Computed values

compound; case; theory; remark; initial-state O 1s binding-energy shift (relative to its element's mean in the defect-free film) [eV]; initial-state O 1s binding-energy shift (relative to the same atom without the defect) [eV]
low-density a-InGaZnO4 (ρ = 5.24 g/cm³); "O atom (bonded to 2 In, 1 Ga and 1 Zn; 2.97 Å from the defect) at an O vacancy holding two H (charge +2; as one H on metal and a hydroxyl; the missing O was bonded to 2 In and 1 Ga; nearest metals Ga at 1.8 Å, In at 2.3 Å, In at 2.4 Å, Ga at 3.2 Å and In at 3.4 Å)"; r2SCAN; "not checked against measurements; a learned potential made the glass; without the cell's charged background, about 0.2 eV higher per unit of positive charge; with the core hole its sign may differ"; 0.61; 0.09